DFT results

Formula  Space group  Functional  E_f [eV/atom]
Y3N2Te  P63/mmc  DFT (r2SCAN)  -1.70
Mg2Zr3C2O3  P3m1  DFT (r2SCAN)  -2.06
Ta2BiLaCa4O12  P21, No. 4  DFT (r2SCAN)  -3.13
PtYSe  P4/nmm, No. 129  r2SCAN+rVV10  -1.57
Sc3SiO  Pm-3m, No. 221  DFT (r2SCAN)  -1.57
FeGa  P4/mmm  DFT (r2SCAN)  -0.10
Li3CaMgGe4  Amm2  DFT (r2SCAN)  -0.23
W6VO12  R-3, No. 148  DFT (r2SCAN)  -2.04
TiW7  Im-3m  DFT (r2SCAN)  -0.06
NbNiSbO6  P42nm, No. 102  r2SCAN+U  -2.11
Na2H  Ibam, No. 72  r2SCAN+rVV10  -0.02
V3Ni2BiAg2O12  I41/acd, No. 142  r2SCAN+U  -1.74